Formula & Space group & Case & Theory & Remark & Result \\
\hline
polar orthorhombic HfO$_{2}$ & #29 & substitutional La impurity at the Hf site, spin state with total moment 2 μB for defect charge +1 and 1 μB for defect charge 0, metastable form of the defect at charge 0 & HISS & the same atoms are lower as another defect & total mass-weighted distortion ΔQ (+1/0) 3.23 amu^½ Å; maximum atomic displacement between charge states +1 and 0 0.22 Å \\
a-InGaZnO (In:Ga:Zn = 1:4:1) & - & O atom (bonded to 3 Ga; 3.69 Å from the defect) at interstitial H (charge +1; as a hydroxyl; nearest metals Ga at 2.4 Å, Ga at 2.6 Å, In at 2.6 Å, Zn at 2.8 Å and In at 3.3 Å) & LAK on r²SCAN geometries & such values missed their lab check; a learned potential made the glass; includes a lasting rearrangement of the glass; the sign means little, as η is near 1 & electric quadrupole coupling constant C_Q of the O-17 nucleus 5.81 MHz \\